DFT results

According to ωB97M-V/SMD//B3LYP-D4, the aqueous cleavage of the Zr-O bond of Zr(OH)3-OZr(OH)3 (a cluster model of ZrO2) by HF2⁻ (4 further explicit waters, etchant at 1 mol/L, a path on which the metal first binds the new group) (remark: this method missed its lab check; includes the metal's uptake of water; the metal may hold too few waters; forms with a further bridge, which can be much lower, were left out) has an electronic energy ΔE of the prereaction complex referenced to the free reactants of -174.3 kJ mol⁻¹, an electronic energy change from the separated reactants to the first transition state (forming the Zr-F bond) of -162.1 kJ mol⁻¹, a ΔEel(INT1, bond intact, new non-aqua ligand on the metal) vs. separated reactants of -212.3 kJ mol⁻¹, an electronic energy of the second transition state relative to the separated reactants (Zr-F forms and Zr-O breaks) of -184.6 kJ/mol, an electronic energy change from separated reactants to the second intermediate, in which the metal has gained a ligand other than water and the bond is still intact of -238.4 kJ mol⁻¹ and an electronic energy of the third transition state relative to the separated reactants (Zr-O forms and Zr-O breaks) of -182.3 kJ/mol.
At the ωB97M-V/SMD//B3LYP-D4 level, the aqueous cleavage of the Si-O bond of Si(CH3)(OH)2-OSiH3 (a cluster model of a low-k organosilicate) by H3PO4 (4 further explicit waters, etchant at 1 mol/L, associative path) (remark: this method missed its lab check) shows an electronic energy ΔE of the prereaction complex referenced to the free reactants of -48.2 kJ mol⁻¹, an electronic energy change from the separated reactants to the first transition state (forming the Si-O bond) of 0.0 kJ mol⁻¹, an Eel(adduct intermediate) − Eel(separated reactants) of -7.2 kJ mol⁻¹, a ΔE(TS2, Si–O cleavage + H transfer) vs. separated reactants of 17.3 kJ mol⁻¹ and an electronic energy ΔE of the product complex referenced to the free reactants of -38.3 kJ mol⁻¹.
At the ωB97M-V/SMD//B3LYP-D4 level, the HF2⁻/NH4⁺-driven aqueous cleavage of the Si-O bond in the SiO_xN_y model cluster Si(NH2)(OH)2-OSiH3 (3 additional explicit water molecules, 1 M preassociated etchant, associative pathway) (remark: this method missed its lab check) shows an electronic energy ΔE of the prereaction complex referenced to the free reactants of -63.7 kJ mol⁻¹, an electronic energy change from the separated reactants to the first transition state (forming the Si-F bond) of -53.0 kJ mol⁻¹, an electronic energy of adduct IM1 with respect to the separated reactants of -110.2 kJ mol⁻¹, an Eel(TS2, Si–F forming) − Eel(separated reactants) of -66.0 kJ mol⁻¹, an E_elec rel. to isolated reactants (2nd intermediate, adduct) of -112.3 kJ mol⁻¹ and an electronic energy of the third saddle point (Si-O breaking) relative to the separated-reactant limit of -44.9 kJ mol⁻¹.
At the ωB97M-V/SMD//B3LYP-D4 level, the cleavage of the Si–C bond in SiF3-CH2SiH3 (model cluster for SiC or SiCO) by aqueous NH2O⁻ (associative pathway, 3 additional explicit waters, etchant concentration 1 mol/L) (remark: this method missed its lab check) shows an electronic energy ΔE of the prereaction complex referenced to the free reactants of -21.5 kJ mol⁻¹, an electronic energy of adduct IM1 with respect to the separated reactants of -119.9 kJ mol⁻¹, an Eel(TS2, Si–O forming) − Eel(separated reactants) of -87.9 kJ mol⁻¹, an E_elec rel. to isolated reactants (2nd intermediate, adduct) of -99.4 kJ mol⁻¹, an electronic energy of TS3 (3 H transfers) relative to the separated reactants of -46.1 kJ mol⁻¹ and an electronic energy of INT3 (adduct) relative to the separated reactants of -96.0 kJ mol⁻¹.